## Al<sub>5</sub>InP<sub>4</sub>As<sub>2</sub> in Cm
PBE+D3(BJ) results
remark: doubtful: it includes the strain energy of another functional's geometry
enthalpy of formation: -0.44 eV atom⁻¹

## rock-salt PbS
LDA results
enthalpy of formation: -0.62 eV atom⁻¹
measured: formation enthalpy = -100.4 kJ/mol (298 K)

## W<sub>2</sub>Ag in Fmmm
GGA-PBE results
enthalpy of formation: 0.43 eV atom⁻¹

## In<sub>2</sub>AlSb<sub>3</sub> in Pm
GGA-PBEsol results
enthalpy of formation: -0.08 eV atom⁻¹

## Ta<sub>3</sub>Nb<sub>4</sub>VC<sub>6</sub>N<sub>2</sub> in Cm
r2SCAN+SOC results
remark: doubtful: it includes the strain energy of another functional's geometry
enthalpy of formation: -0.52 eV atom⁻¹

## LaScTa2O8 in Cm, No. 8
r²SCAN results
remark: doubtful: it includes the strain energy of another functional's geometry
enthalpy of formation: -3.44 eV atom⁻¹

## KBiF6 (potassium bismuth fluoride) in P42/mcm
GGA-PBE results
enthalpy of formation: -2.20 eV atom⁻¹

## Ti8Al2C3N3 in P3m1
rSCAN results
remark: doubtful: it includes the strain energy of another functional's geometry
enthalpy of formation: -1.32 eV atom⁻¹

## HfSSe in P3m1, two-dimensional crystal, 1-layer-thick film
LDA results
remark: doubtful: it includes the strain energy of another functional's geometry
enthalpy of formation: -1.45 eV atom⁻¹

## ordered Hf<sub>0.5</sub>Zr<sub>0.25</sub>Ti<sub>0.25</sub>S<sub>2</sub> in P2/m, two-dimensional crystal, 1-layer-thick film
PBE+D3(BJ) results
enthalpy of formation: -1.51 eV atom⁻¹

## Ni<sub>2</sub>Al<sub>5</sub> in R-3m
PET-OMat-S (machine-learned potential) results
enthalpy of formation: -0.27 eV atom⁻¹

## MgCdCaO<sub>3</sub> in C2/m
LDA results
remark: doubtful: it includes the strain energy of another functional's geometry
enthalpy of formation: -2.30 eV atom⁻¹

## ordered In<sub>0.4</sub>Ga<sub>0.4</sub>Al<sub>0.2</sub>As in Imm2
PET-OMAD-S (machine-learned potential) results
enthalpy of formation: -0.27 eV atom⁻¹

## V<sub>2</sub>CrFe in P4/mmm
SevenNet-l3i5 (machine-learned potential) results
enthalpy of formation: -0.16 eV atom⁻¹

## Zr<sub>4</sub>Co<sub>4</sub>BiSb<sub>3</sub> in P-43m
GGA-PBEsol results
enthalpy of formation: -0.67 eV atom⁻¹

## Sn2S3Se in Cm
PET-MAD-S 1.6+D3(BJ) (machine-learned potential) results
enthalpy of formation: -0.55 eV atom⁻¹

## CoNiPd2Si8 in Pmmm
GGA-PBEsol results
enthalpy of formation: -0.41 eV atom⁻¹

## TiGeSi2N4O2 in P1
r²SCAN results
remark: doubtful: it includes the strain energy of another functional's geometry
enthalpy of formation: -1.50 eV atom⁻¹

## Cd3SSeTe in P3m1, No. 156
GGA-PBEsol results
enthalpy of formation: -0.50 eV atom⁻¹

## Bi<sub>2</sub>InSb<sub>3</sub>Te<sub>9</sub> in Cm
PBE+D3(BJ) results
enthalpy of formation: -0.18 eV atom⁻¹

## PbCl2-type BaF<sub>2</sub>
RPBE+D3 results
remark: doubtful: it includes the strain energy of another functional's geometry
enthalpy of formation: -3.81 eV atom⁻¹
measured: BaF2 (fluorite type, Fm-3m): formation enthalpy = -287 kcal/mol (298 K)

## ordered SrZr<sub>0.5</sub>Ti<sub>0.5</sub>O<sub>3</sub> in P4/mmm
optB88-vdW results
remark: doubtful: it includes the strain energy of another functional's geometry
enthalpy of formation: -3.61 eV atom⁻¹

## PbGe3STeSe2 in Pm
rev-vdW-DF2 results
enthalpy of formation: -0.28 eV atom⁻¹

## W2MoS4Se2, sheet
GGA-PBEsol results
enthalpy of formation: -0.82 eV atom⁻¹

## SnSTe in P3m1, two-dimensional crystal, 1-layer-thick film
r2SCAN+D3(BJ) results
enthalpy of formation: -0.18 eV atom⁻¹

## rock-salt CrN
revPBE results
remark: not the ground state; doubtful: it includes the strain energy of another functional's geometry
enthalpy of formation: -0.16 eV atom⁻¹
measured: formation enthalpy = -28.2 kcal/mol, or -0.611 eV/atom (rock salt (B1), 298 K)

## CuAgIn2S4 in Ama2
SevenNet-0+D3(BJ) (machine-learned potential) results
enthalpy of formation: -0.47 eV atom⁻¹

## wurtzite AlN in P63mc
r2SCAN+D4 results
enthalpy of formation: -1.68 eV atom⁻¹
measured: formation enthalpy = -318.6 kJ/mol (hexagonal)

## MgHgZn4O6 in Cm
AM05 results
enthalpy of formation: -1.40 eV atom⁻¹

## MnZnCl<sub>4</sub> in C2/m
rVV10 results
enthalpy of formation: -1.25 eV atom⁻¹

## VWGe<sub>2</sub>Si<sub>2</sub> in Cmmm
WC results
remark: doubtful: it includes the strain energy of another functional's geometry
enthalpy of formation: -0.25 eV atom⁻¹

## Si<sub>4</sub>Ge<sub>3</sub>C in P-43m
vdW-DF-cx results
remark: doubtful: it includes the strain energy of another functional's geometry
enthalpy of formation: 0.20 eV atom⁻¹